First-principles data

DFT-r2SCAN predicts that Ag2Al2SeS3 (space group C2) has an electronic permittivity by r2SCAN of 5.47.
DFT-r2SCAN gives Ag2GeS3 (space group Cmc2_1) an electronic permittivity by r2SCAN of 7.20.
DFT-r2SCAN gives Al2SiTe (space group I-42d) an electronic permittivity by r2SCAN of 9.70.
DFT-r2SCAN gives PbTi2O6 (space group C2/m) an electronic permittivity by r2SCAN of 6.50.
DFT-r2SCAN predicts that RbMoSbO6 (space group Imma) has an electronic permittivity by r2SCAN of 4.63.
DFT-r2SCAN predicts that AgAlTe2 (space group Ibam) has an electronic permittivity by r2SCAN of 7.98.
Measurements on CuAl0.5Ga0.5Se2 (alloy, I-42d) find an electronic permittivity of 5.44 (single crystal, along c, from reflectivity at 3000-4000 cm-1, infrared reflectivity). DFT-r2SCAN predicts that Cu2GaAlSe4 (space group I-4) has an electronic permittivity by r2SCAN of 8.09.
When CuBr (F-43m) is measured, the electronic permittivity is 4.08 (zincblende). DFT-r2SCAN predicts that γ-CuBr (space group F-43m) has an electronic permittivity by r2SCAN of 5.11.
DFT-r2SCAN predicts that Cd2Si2AsP3 (space group C2) has an electronic permittivity by r2SCAN of 9.98.
DFT-r2SCAN predicts that SrSn2O5 (space group Pbam) has an electronic permittivity by r2SCAN of 3.72.
DFT-r2SCAN predicts that Ba2ZnTeO6 (space group Fm-3m) has an electronic permittivity by r2SCAN of 4.28.
DFT-r2SCAN gives YAlCO (space group P6_3mc) an electronic permittivity by r2SCAN of 6.73.
DFT-r2SCAN predicts that YSbSe3 (space group Pnma) has an electronic permittivity by r2SCAN of 10.86.
DFT-r2SCAN gives ordered CdTe0.5S0.5 (space group P-4m2) an electronic permittivity by r2SCAN of 6.67.
DFT-r2SCAN predicts that ScNbO4 (space group C2/m) has an electronic permittivity by r2SCAN of 4.29.
DFT-r2SCAN predicts that Ba2BiNbO6 (space group C2/m) has an electronic permittivity by r2SCAN of 5.47.
DFT-r2SCAN predicts that MgBeTe2 (space group I-42d) has an electronic permittivity by r2SCAN of 5.94.
DFT-r2SCAN gives Zn3Ta2O8 (space group C2/c) an electronic permittivity by r2SCAN of 4.16.
DFT-r2SCAN predicts that Tl2WO4 (space group C2) has an electronic permittivity by r2SCAN of 4.27.
DFT-r2SCAN predicts that Bi2Te2S (space group Pnma) has an electronic permittivity by r2SCAN of 18.97.
DFT-r2SCAN predicts that CuAlTeS (space group Cc) has an electronic permittivity by r2SCAN of 7.43.
DFT-r2SCAN predicts that K2NaAlAs2 (space group Ibam) has an electronic permittivity by r2SCAN of 5.75.
DFT-r2SCAN gives Mg2GeO4 (space group C2/m) an electronic permittivity by r2SCAN of 3.14.
DFT-r2SCAN predicts that Ba3Lu4O9 (space group R3) has an electronic permittivity by r2SCAN of 4.01.
DFT-r2SCAN predicts that CuAl3P2Se2 (space group P-4m2) has an electronic permittivity by r2SCAN of 7.11.
DFT-r2SCAN gives scheelite-type NdAsO4 an electronic permittivity by r2SCAN of 3.70.
DFT-r2SCAN predicts that Ga2SiS (space group I-42d) has an electronic permittivity by r2SCAN of 10.19.
DFT-r2SCAN gives In2MoO6 (space group P321) an electronic permittivity by r2SCAN of 5.59.
DFT-r2SCAN gives BiO(IO3) (space group Pca2_1) an electronic permittivity by r2SCAN of 5.28.
When CuAlSe2 (I-42d) is measured, the electronic permittivity is 6.3 (chalcopyrite, from refractive index squared). DFT-r2SCAN predicts that chalcopyrite CuAlSe2 (space group I-42d) has an electronic permittivity by r2SCAN of 6.86.
DFT-r2SCAN gives Cu2ZnSiTe3S (space group Cm) an electronic permittivity by r2SCAN of 9.95.
DFT-r2SCAN predicts that In2Sn3S7 (space group P2_1/m) has an electronic permittivity by r2SCAN of 10.49.